According to optB88-vdW, gold on the indium site in yttrium indium oxide (YInO3) (P6_3cm, No. 185) (substituted fraction x = 1/6) (remark: doubtful: it includes the strain energy of another functional's geometry) has a substitution energy E_sub of 4.4 eV.

At the DFT-LDA level, scandium on the tellurium site (site 1 of 3) in monoclinic As2Te3 (substituted fraction x = 1/18) (remark: doubtful: it includes the strain energy of another functional's geometry) shows a substitution energy E_sub of -0.7 eV.

At the r²SCAN+SOC level, silicon on the antimony site (site 2 of 3) in Ga4PSb3 (R3m, No. 160) (substituted fraction x = 1/12) (remark: doubtful: it includes the strain energy of another functional's geometry) shows a substitution energy E_sub of 0.6 eV.

According to HSE06 hybrid DFT, selenium on the phosphorus site (site 5 of 5) in Al6P5Sb (P3m1, No. 156) (substituted fraction x = 1/15) has a substitution energy E_sub of 0.8 eV.

At the r²SCAN+D3(BJ) level, Rh substituting for Al (4-fold site) in rhombohedral Al4C3 (R-3m) (1 in 28) shows a substitution energy E_sub of 4.1 eV.

According to r2SCAN meta-GGA, Bi substituting for Sb in La3Co3Sb (P63/m) (1 in 4) (remark: doubtful: the cells may differ in a second way, such as a distortion that only some of them made, so their differences needn't come from the stated change) has a substitution energy E_sub of 0.2 eV.

At the r2SCAN meta-GGA level, As substituting for Sb (site 2 of 8) in InGa4Al3Sb8 (Cm) (1 in 24) shows a substitution energy E_sub of -0.5 eV.

According to r2SCAN meta-GGA, cadmium on the aluminum site (next to 8 Al, 2 Sc and 2 Ti) in ScTiAl6 intermetallic (P4/mmm, No. 123) (substituted fraction x = 1/24) has a substitution energy E_sub of 0.5 eV.